DFT results

Calculations on the (10-13) facet of MoRe3C2 in P-6m2, No. 187 with DFT (r2SCAN) yield a specific surface energy of 3.74 J/m2. Calculations on Mo3O5 in P-1, No. 2 with r2SCAN+U yield a volume of 11.9 Å^3/atom. With r2SCAN+rVV10, we obtain for CuMnCrO4 in Imma, No. 74 a volume of 10.0 Å^3/atom. Calculations on KTiTe2 in P-3m1 with DFT (r2SCAN) yield a D_calc of 4.63 g/cm^3 and a cohesive energy of 3.55 eV per atom. In experiments on CrN (cubic, Fm-3m), the formation enthalpy is -124 kJ/mol. Calculations on zinc-blende CrN with DFT (r2SCAN) yield a ΔH_f of -0.67 eV per atom. Calculations on Ti2O3 in Ia-3 (j: 0.25, double counting: following, bands: r2scan, kelvin: 600) with r2SCAN+DMFT at 600 K with J = 0.25 eV yield a magnetic-ion character at the poorer band edge in DMFT, set to 0 if gapless or if a wide band determines the gap of 0.00 %. With DFT (r2SCAN), we obtain for Zr2Mn3Si in P63/mmc a bulk modulus K of 87 GPa. With DFT-PBEsol, we obtain for Ta2ReC2 in I4/mmm, No. 139 a bulk modulus K of 327 GPa. Calculations on Sn2NbSiS6 in P1, No. 1 with r2SCAN+rVV10 yield a ΔH_f of -0.78 eV per atom. Calculations on MnFeAl4 in P4/mmm, No. 123 with DFT (r2SCAN) yield a magnetization M of 0.00 μB per atom. With r2SCAN+rVV10, we obtain for ScAs3S6 in P-1, No. 2 a volume of 22.4 Å^3/atom. With DFT (r2SCAN), we obtain for PtIr2O6 in Pmn2_1, No. 31 (remark: the magnetic order is undecided) a magnetization M of 0.01 μB per atom. Calculations on the (010) facet of double perovskite Sr2NiIrO6 in P2_1/c, No. 14 with r2SCAN+U yield a specific surface energy of 1.21 J/m2. Calculations on CuGa2RhS5 in Cm, No. 8 with r2SCAN+rVV10 yield a calculated E_gap of 0.85 eV. With r2SCAN+U, we obtain for Ni2Sc2O5 in P-3m1, No. 164 a largest atomic magnetic moment of 1.69 μ_B, a magnetic polarization J of 0.00 T and an energetic preference for ferromagnetism over the lowest-lying alternative ordering of -47 meV per magnetic atom. With r2SCAN+rVV10, we obtain for YSe2 in P2_1/c, No. 14 (spin polarization neglected) a ΔH_f of -1.84 eV per atom.